Computed values

| formula | symmetry | case | functional | remark | result |
|---|---|---|---|---|---|
| manganese-doped R3m InGaZnO4 with a dopant concentration of 1.4×10²¹ cm⁻³ (11.1% of the gallium sites) | - | crystalline, Ga and Zn in distinct layers, ordered neutral dopants, lattice constants fixed at pristine r2SCAN values, SOC neglected | LAK on r2SCAN geometries | not checked against measurements | total spin moment per impurity 4 μB; site-projected magnetic moment of Mn 3.66 μB; magnetization on the sites adjacent to Mn 0.10 μB |
| OH-covered amorphous HfO2 (6.7 nm⁻²) whose OH was then replaced by Cl at 5.0 nm⁻² | - | recoil ejection of HfCl from the surface, 13.25 eV recoil of HfCl as a whole along the outward surface normal, 3 Hf-O and 2 Hf-Cl bonds to the surface, Hf 2.36 Å below the highest atom, 1.19 nm² cell, 0 K, single trajectory, departing fragment = kicked atoms plus any ligands still attached, minus any atoms that broke away | r2SCAN molecular dynamics | may be off, as the trajectory didn't conserve energy well; a learned potential made the glass | F_restore on the departing fragment, t = 200.73 fs 2.60 eV/Å; F_restore on the departing fragment, t = 265.23 fs 0.18 eV/Å |
| alpha-quartz SiO2 | - | (Ge_Si–Zr_Si) defect complex, charge -1, spin 1/2, about C1 symmetry, nucleus: O with 2 Si at 1.61 to 1.62 Å, 3.2 Å from the atom with the most spin | DD-PBE0 on HSE06 geometries | a lower, rearranged state exists | isotropic part of the ¹⁷O hyperfine tensor -9.12 MHz; anisotropic part b of the ¹⁷O hyperfine interaction (A∥ = a_iso + 2b) -1.14 MHz; ¹⁷O quadrupole coupling constant -5.83 MHz; N↑ − N↓ in the atom's Voronoi cell 0.017 electrons |
| polar orthorhombic Hf0.5Zr0.5O2(111) thin film (space group Pca2_1) with rhodium (111) top and bottom electrodes shorted together | - | 6 cation planes thick, ordered alloy, fcc Rh strained to fit the film, abrupt single-domain model, polarization counted from cubic fluorite, with 1/2 N added for each outermost cation at its top interface, polarized away from the top interface, at the interface that the polarization points toward | r2SCAN+rVV10 | not checked against measurements | interfacial O–Rh contact density (O in the film, Rh in the electrode) 6.6 per nm²; shortest O(film)–Rh(electrode) distance 2.02 Å; average O(film)–Rh(electrode) contact distance 2.06 Å; interfacial Zr–Rh contact density (Zr in the film, Rh in the electrode) 17.7 per nm²; shortest Zr(film)–Rh(electrode) distance 2.87 Å; average Zr(film)–Rh(electrode) contact distance 3.37 Å |
| HfN | Fm-3m | free-standing 1.75 nm thick (110) film, 11 atomic layers, 300 K, current along [1-10], by projection on atomic spheres | DFT (r2SCAN) | magnetic here, unlike the bulk, perhaps spuriously | proportion of the total ballistic conductance G_bal on the Hf and N atoms of plane 1 from the top 11.8 %; proportion of the total ballistic conductance G_bal on the Hf and N atoms of plane 2 from the top 6.2 %; proportion of the total ballistic conductance G_bal on the Hf and N atoms of plane 3 from the top 8.6 %; proportion of the total ballistic conductance G_bal on the Hf and N atoms of plane 4 from the top 9.6 %; proportion of the total ballistic conductance G_bal on the Hf and N atoms of plane 5 from the top 9.4 %; proportion of the total ballistic conductance G_bal on the Hf and N atoms of plane 6 from the top 8.5 % |
| gas-phase dissociative ionization e⁻ + MeSH → SMe⁺ (rearranged) + H + 2 e⁻ | - | parent molecule: methanethiol | r2SCAN-D4//ωB97X-D3(BJ) | not checked against measurements | thermochemical threshold E_th(0 K) 11.53 eV |
| ZrO2 (polar orthorhombic, No. 29) doped with Ge and Ti on 6.25% and 6.25% of the cation sites respectively | - | at zero stress, one Zr28Ge2Ti2O64 SQS realization, spatially uniform switching, roles of polar and spacer layers exchanged | HSE06 on r2SCAN+rVV10 geometries | the polar phase is strongly distorted | theoretical electronic band gap (at the transition state) 4.85 eV |
| interstitial H near the interface of HfO2 on Ge(001) | - | 0.2 Å into the amorphous HfO2 from interface 1, the upper (001) face of Ge against HfO2, bonded to 1 O at charge +1, bonded to 1 O at charge -1, Fermi level at the VBM of Ge, against H2 molecules | HISS | one site in one model; includes a wider rearrangement of the stack; its depth differs with its charge; not checked against measurements | E_form(q = +1) -1.37 eV |
| VN | Fm-3m | in tension along [111], other stresses relaxed | DFT (r2SCAN) | in r2SCAN the structure is unstable, or nearly so, even before it's strained | separation of the vanadium–nitrogen neighbours most extended by the load at 12.5% applied tensile strain 2.088 Å; separation of the vanadium–nitrogen neighbours most extended by the load at 15% applied tensile strain 2.098 Å; separation of the vanadium–nitrogen neighbours most extended by the load at 17.5% applied tensile strain 2.110 Å; separation of the vanadium–nitrogen neighbours most extended by the load at 20% applied tensile strain 2.123 Å; separation of the vanadium–nitrogen neighbours most extended by the load at 22.5% applied tensile strain 2.137 Å; separation of the vanadium–nitrogen neighbours most extended by the load at 25% applied tensile strain 2.152 Å |
| wet-etch step in which aqueous F⁻ breaks the Si-O bond of the SiO2 cluster model SiF3-OSiH3 | - | 1 further explicit water, [etchant] = 1 M, associative path, not the lowest found | ωB97M-V/C-PCM//B3LYP-D4 | this method missed its lab check; rough, as a constrained structure stands in for a saddle; with so few waters the barrier may be far off | free energy of activation ΔG_act (25 °C, max. rise from reactants or any prior minimum) 85.7 kJ/mol |
| amorphous SiCN:H with a hydrogen content of 21 at.% (simulation cell Si46N32C26H28) | - | reaction Si-H + H2 → Si-H + H2 of one molecule with one Si-H bond, at one 1.47 Å bond picked for a low transition state, with the attacked Si bonded to 1 H, 2 N and 1 C, and the leaving H to 1 Si, in the product | r2SCAN+rVV10 | the glass is a bond-switching model | interatomic distance from the attacked Si center to the attacking H of the reacting molecule 1.47 Å |
| hexagonal GaN | - | (Cd_Ga–v_Ga) defect complex, net magnetization 2 μB (q = -2), 1 μB (q = -3) | HSE06 + one-dimensional multiphonon theory | the pair isn't bound at some charges; the carrier changes its orbital on the way; from an extrapolated curve; such values missed their lab check badly, and real capture can be far faster | σ_n (direct multiphonon, 300 K, q = -2) 1.5e-21 cm²; σ_n (direct multiphonon, 150 K, q = -2) 1.1e-22 cm²; σ_n (direct multiphonon, 450 K, q = -2) 5.9e-21 cm²; nonradiative electron capture coefficient at 300 K, direct multiphonon emission, for a center initially in charge state -2 3.9e-14 cm³/s; E_a of the electron capture cross section around 300 K, defect initially in charge state -2 0.09 eV |
| reaction Ni(iPr-dad)2* → Ni(iPr-dad)* + iPr-dad* on Al/Ni-terminated NiAl(110) precovered with 1.8 CH3CH(CH2)CH3 per nm² | - | 1.64 nm² cell, iPr-dad: 1,4-diisopropyl-1,4-diazabutadiene | harmonic transition-state theory on rev-vdW-DF2 | this method missed its lab check on clean surfaces' barriers; DFT didn't follow the whole path; may be too fast, as any rise to the separated fragments isn't counted | log₁₀ of the forward rate constant k_f (s⁻¹) at 200 °C 1.4; log₁₀ of the forward rate constant k_f (s⁻¹) at 300 °C 3.0; log₁₀ of the forward rate constant k_f (s⁻¹) at 400 °C 4.2 |
| MoO2I* → MoO2* + I* on the Si-terminated Mo5Si3(110) surface | - | - | optB88-vdW//rev-vdW-DF2 | this method puts whole depositions too far uphill | energy of reaction with all species adsorbed separately 0.07 eV |
| bare Ru(0001) surface | - | band of the bend of CH bonded to two C, Pt and Ru (mixed with the C-C stretch of CH bonded to two C, Pt and Ru; C-C stretch of CH2 bonded to C and Ru; the 4th highest in wavenumber of 8 such; one mode per cell) at the reacting site after the step Pt(MeCp)Me3 → C9H15Pt* + H* (Pt(MeCp)Me3 dissociates at a C-H bond of the ring's methyl), 1.0 nm² surface cell | rev-vdW-DF2 | such values missed their lab check in r2SCAN+rVV10; the product may have lower forms | harmonic frequency 1147 cm^-1 |
| aqueous Si(GeH3)(OH)2-GeH3 + HF2⁻ reaction (Si–Ge cleavage, SiGe cluster model) | - | 4 additional explicit H₂O, etchant at 1 mol L⁻¹, associative reaction path | PBE0-D3(BJ)/SMD//B3LYP-D4 | this method missed its lab check | G_rel of the product complex (25 °C, reference: infinitely separated reactants) -71.9 kJ/mol |
| anatase TiO2 | I41/amd | Al on Ti's site next to Y on Ti's site, charge 0, atom: Al with 6 O at 1.80 to 2.02 Å, part of the defect | HSE06 ΔSCF on r2SCAN geometries | such values missed their lab check, which had only other elements | Al 2p core-level binding energy shift relative to substitutional Al on the Ti site in charge state -1 0.40 eV |
| near-interface interstitial O atom in the Al2O3-on-GaN(0001) stack | - | GaN(0001) Ga-face/amorphous Al2O3, interface 1, 3.8 Å into the Al2O3, bonds to 2 Al + 1 O (q = 0), to 3 Al (q = -2) | hybrid DFT (HSE06) | one site in one model; a metastable level; this method missed its lab check; includes rebonding | ΔQ (0/-1) 6.4 amu^½ Å |
| a 3-atom Bi cluster on monolayer WS2 | - | lowest heaped or upright form | r2SCAN+rVV10 | - | minimum Bi–Bi distance within the cluster 2.87 Å; shortest bond length to surface S 3.61 Å; net Bader charge of the cluster 0.12 e; net spin magnetization of the cluster by Hirshfeld partitioning 1.0 μB; adhesion energy relative to the free cluster frozen in its supported geometry (positive = bound) 0.48 eV |
| tetragonal SrTiO3 | I4/mcm | Zn_Ti defect, charge -1, spin 1/2, about C1 symmetry, nucleus: O with 1 Ti at 1.96 Å, 1 Zn at 2.15 Å and 3 Sr at 2.51 to 3.01 Å, with the most spin | r2SCAN on HSE06 geometries | this charge is never the stable one; some of the distortion may be the host's own | ¹⁷O quadrupole coupling constant -8.73 MHz; N↑ − N↓ in the atom's Voronoi cell 0.459 electrons |
| Si(100)-(2×1), with one H on each dimer atom | - | band of the C-O stretch of O bonded to C and Ir (mixed with the antisymmetric deformation of CH3 bonded to C; C-C stretch of CH bonded to two C; the lower in wavenumber of 2 such; one mode per cell) at the reacting site after the step Si-H* + Ir(acac)3 → Si-Ir(acac)2* + Hacac, 1.2 nm² cell | DFT-PBEsol | the product may have lower forms | harmonic frequency 1371 cm^-1 |
| amorphous InZnO_x (In/Zn = 1/2) | - | Zn atom (bonded to 4 O at 1.98 to 2.04 Å) (the higher in coupling of 2 such), pristine, quenched model 7 | DFT (r2SCAN) | such values missed their lab check; a learned potential made the glass | QCC C_Q for Zn-67 -9.4 MHz; EFG asymmetry parameter η 0.66 |
| single Mo adatom on Cu(100) with W in a quarter of its top layer | - | - | RPBE | not checked against measurements; a lower site may have been missed; the adatom is metastable, as it's lower once it enters or rearranges the surface; it may sink or react before it hops; the adatom is partly embedded, or the surface buckles under it; probably depends on the cell's size; the added element's arrangement is assumed | E_a for hopping along the fast-diffusion direction 0.493 eV |
| zircon-type ZrSiO4 | - | (v_O–v_O) defect complex, charge +1, spin 1/2, about C2v symmetry, nucleus: Zr with 7 O at 2.05 to 2.25 Å, 3.7 Å from the atom with the most spin, mean of 2 alike | DD-PBE0 on HSE06 geometries | hardly checked against measurements for such a metal; the orbital term is left out, and may be large; the isotropic part lacks core polarization | axial hyperfine parameter b of ⁹¹Zr (defined by A∥ = a + 2b) -5.34 MHz |
| gas-phase Co(CH2CHCH2)(CO)3···Al(CH3)3 adduct formed prior to ligand exchange to Co(CH3)(CO)3 and Al(CH2CHCH2)(CH3)2 | - | spin-zero state | PW6B95-D3(BJ)//ωB97X-D3(BJ) | not checked against measurements | enthalpy change from the free reactants at 298 K -34.6 kJ/mol |
| zinc blende ZnO with Na on 4.17% of the cation sites and compensating vacancies on 2.08% of the O sites | - | stress-free, one quasi-random Zn46Na2O47 cell | r2SCAN+rVV10 | - | Zn effective coordination number 3.9; mean bond distance of Zn to its bonded neighbours 1.961 Å; Na effective coordination number 3.5; mean bond distance of Na to its bonded neighbours 2.183 Å; O effective coordination number 3.9; mean bond distance of O to its bonded neighbours 1.964 Å |
| N-vacancy–2H complex near the interface of a Si3N4 overlayer on the polar Al0.25Ga0.75N faces | - | 1.4 Å into Al0.25Ga0.75N from its metal-face (0001) plane, which forms interface 1 with Si3N4 | DFT (r2SCAN) | one site in one model; the passivant doesn't stay bonded at the defect; its depth differs with its charge; not checked against measurements | passivation reaction energy relative to H2 molecules, with the Fermi level at Al0.25Ga0.75N midgap (negative if exothermic) 0.08 eV |
| hydroxylated α-Al2O3(0001), with 15.3 bridging OH per nm² | - | reaction O-Ta(NtBu)(NEt2)2* + H2O → O-Ta(NtBu)(NEt2)(OH)* + HNEt2 (co-reactant's ligand exchange; following O-H* + Ta(NtBu)(NEt2)3 → O-Ta(NtBu)(NEt2)2* + HNEt2; the grafted Ta is bonded to one O and two OH of the surface), 1.37 nm² cell | r2SCAN+rVV10 | - | post-reaction HOMO level of the slab relative to E_vac (any gaseous by-product removed) -4.88 eV; post-reaction slab LUMO (vs. vacuum, any volatile product removed) -0.78 eV; μ_after − μ_before for the surface in this step (per cell, outward component, without any gaseous product) 0.31 e Å |
| amorphous indium gallium zinc oxide with an atomic ratio of In:Ga:Zn = 1:3:6 | - | In atom (bonded to 4 O; 2.79 Å from the defect) at interstitial H (charge +1; as a hydroxyl; nearest metals Zn at 2.5 Å, Ga at 2.7 Å, In at 2.8 Å, Zn at 3.0 Å and Zn at 3.1 Å) | DFT (r2SCAN) | not checked against measurements; a learned potential made the glass; without the cell's charged background, about 0.2 eV higher per unit of positive charge; with the core hole its sign may differ | initial-state In 1s core-level binding energy shift relative to the In average in the defect-free film 0.57 eV; defect-induced initial-state shift in the In 1s binding energy of the same atom 0.29 eV |
| atomic Si (one atom) on free-standing graphene with a single-ring hexavacancy lined by 6 O atoms in place of its rim carbons | - | - | transition-state theory on RPBE-D3(0) on r2SCAN+rVV10 geometries | not checked against measurements; bonds of the sheet break open; assumes that the spin changes freely; rough, by a factor of ten or more; no tunnelling | log10 k (k in s⁻¹) for crossing the sheet's penetration barrier at 25 °C, starting from the landing site -35.3; log10 k (k in s⁻¹) for crossing the sheet's penetration barrier at 400 °C, starting from the landing site -8.3 |
| amorphous indium gallium zinc oxide with an atomic ratio of In:Ga:Zn = 3:2:1 | - | O atom (bonded to 3 In; 3.09 Å from the defect) at interstitial H (charge +1; as a hydroxyl; nearest metals Ga at 2.4 Å, In at 2.6 Å, Ga at 2.7 Å, Ga at 2.7 Å and In at 3.2 Å) | DFT (r2SCAN) | such values missed their lab check; a learned potential made the glass | ¹⁷O quadrupolar coupling constant C_Q 5.60 MHz; EFG asymmetry parameter η 0.23 |
| amorphous In-Ga-Zn oxide (In:Ga:Zn = 2:1:2) | - | In atom (with a share of the trapped electrons; neighbours O at 2.19, 2.20, 2.40 and 2.43 Å; nearest metal Zn at 2.85 Å; 1.94 Å from the defect) at an O vacancy (charge 0; the missing O was bonded to 1 In and 3 Zn; nearest metals Zn at 1.5 Å, In at 1.9 Å, Zn at 2.3 Å, Zn at 2.5 Å and Zn at 3.7 Å) | HSE06 on r2SCAN geometries | such values missed their lab check, which had only other elements; a learned potential made the glass | indium-115 quadrupolar coupling C_Q -304 MHz; EFG asymmetry parameter η 0.50 |